Simulation summary

At the r2SCAN on HSE06 geometries level, Ag on In's site in bixbyite In2O3 (space group Ia-3) (charge -1, spin 1/2, on the In site with 6 O at a mean 2.19 Å, about C2 symmetry, nucleus: In with 6 O at 2.14 to 2.24 Å, 3.77 Å from the atom with the most spin, mean of 2 alike) (remark: the isotropic part lacks core polarization) shows an isotropic ¹¹⁵In hyperfine coupling a of -15.5 MHz and an axial ¹¹⁵In hyperfine coupling b (A∥ = a + 2b) of 1.62 MHz.
According to HSE06, the Zn–Li complex (ZnGa–LiZn) in InGaZnO4 (space group P2/m) (Ga and Zn ordered in rows, charge -1, spin 1/2, about C1 symmetry, nucleus: In with 6 O at 2.14 to 2.25 Å, 3.11 Å from the atom with the most spin) (remark: the isotropic part lacks core polarization) has an isotropic ¹¹⁵In hyperfine coupling a of -21.1 MHz and an axial ¹¹⁵In hyperfine coupling b (A∥ = a + 2b) of -0.44 MHz.
According to PBEsol on HSE06 geometries, Ga substituting for P (GaP) in ZB InP (charge 0, spin 1, about C3v symmetry, nucleus: In with 4 P at 2.55 to 2.56 Å, 6.55 Å from the atom with the most spin, mean of 3 alike) (remark: the ground state is unsure; the isotropic part lacks core polarization) has an isotropic ¹¹⁵In hyperfine coupling a of 13.4 MHz and an axial ¹¹⁵In hyperfine coupling b (A∥ = a + 2b) of 2.23 MHz.